Calculated properties

formula	symmetry	case	functional	remark	result
m-HfO2	-	H-Y pair (H(i)–Y(Hf)), net spin 0 μB at charge 0 and 1 μB at charge -1	DD-r2SCAN	one charge is never the lowest (negative U); such values missed their lab check	vertical optical ionization energy, electron to the conduction band, initial charge state -1 1.59 eV
β-Si3N4	-	C-B pair (C(Si)–B(Si)), net spin 0 μB at charge -1 and 1 μB at charge -2	HISS	the pair isn't bound at some charges; such values missed their lab check	vertical optical ionization energy, electron to the conduction band, initial charge state -2 3.15 eV; classical (Franck-Condon) emission energy for radiative hole capture at charge -2 3.48 eV
Si-I	-	Si-Au pair (Si(i)–Au(Si)), net spin 0 μB at charge +1 and 1 μB at charge 0	HISS	it has rearranged away from the named sites; one charge is never the lowest (negative U); such values missed their lab check	vertical optical ionization energy, electron to the conduction band, initial charge state 0 0.33 eV; classical (Franck-Condon) emission energy for radiative hole capture at charge 0 1.10 eV
4H-SiC	-	H-O pair (H(i)–O(C)), on the quasi-cubic site of C, net spin 1 μB at charge 0 and 0 μB at charge -1, in a metastable form at charge 0	HSE06	such energies were too low in their lab check	vertical optical ionization energy, electron to the conduction band, initial charge state -1 1.71 eV; classical (Franck-Condon) emission energy for radiative hole capture at charge -1 1.43 eV
zinc-blende GaP	No. 216	Ga self-interstitial, net spin 0 μB at charge +1 and 1 μB at charge 0	r2SCAN	one charge is never the lowest (negative U); such energies were too low in their lab check	vertical optical ionization energy, electron to the conduction band, initial charge state 0 1.08 eV; classical (Franck-Condon) emission energy for radiative hole capture at charge 0 0.77 eV
zinc-blende ZnSe	F-43m	vacancy of Se, net spin 0 μB at charge +2 and 1 μB at charge +1	DD-r2SCAN	one charge is never the lowest (negative U); such values missed their lab check	vertical optical ionization energy, electron to the conduction band, initial charge state +1 1.85 eV; classical (Franck-Condon) emission energy for radiative hole capture at charge +1 0.96 eV
Si2N2O	No. 36	Sb replacing Si, net spin 0 μB at charge -1 and 1 μB at charge -2	DD-r2SCAN	one charge is never the lowest (negative U); the same atoms are lower as another defect; such values missed their lab check	vertical optical ionization energy, electron to the conduction band, initial charge state -2 3.07 eV; classical (Franck-Condon) emission energy for radiative hole capture at charge -2 4.98 eV
hexagonal La2O3	P-3m1	Ge on La's site, net spin 0 μB at charge +1 and 1 μB at charge 0	HSE06	one charge is never the lowest (negative U); such energies were too low in their lab check	vertical optical ionization energy, electron to the conduction band, initial charge state 0 3.22 eV
InGaZnO4	No. 10	O-W pair (O(i)–W(In)), with its cations ordered, on the In site with 6 O neighbours at a mean 2.19 Å, net spin 0 μB at charge +3 and 1 μB at charge +2, in a metastable form at charge +2	HSE06	one charge is never the lowest (negative U); such energies were too low in their lab check	vertical optical ionization energy, electron to the conduction band, initial charge state +2 1.79 eV; classical (Franck-Condon) emission energy for radiative hole capture at charge +2 1.23 eV
sapphire (Al2O3)	-	H-Si pair (H(i)–Si(Al)), net spin 1 μB at charge -1 and 0 μB at charge -2, in a metastable form at charge -1	HSE06	it has rearranged away from the named sites; such energies were too low in their lab check	vertical optical ionization energy, electron to the conduction band, initial charge state -2 3.83 eV; classical (Franck-Condon) emission energy for radiative hole capture at charge -2 4.28 eV
beta-Ga2O3	-	vacancy-Ca pair (V(Ga)–Ca(Ga)), on the Ga site with 4 O neighbours at a mean 1.84 Å and the Ga site with 6 O neighbours at a mean 2.00 Å, net spin 1 μB at charge -1 and 0 μB at charge -2	r2SCAN	one charge is never the lowest (negative U); such energies were too low in their lab check	vertical optical ionization energy, electron to the conduction band, initial charge state -2 2.49 eV
monoclinic ZrO2	P21/c	Pb on Zr's site, net spin 1 μB at charge +1 and 0 μB at charge 0	HSE06	the host also self-traps holes; such energies were too low in their lab check	vertical valence-band-to-defect transition energy, initial charge +1 1.82 eV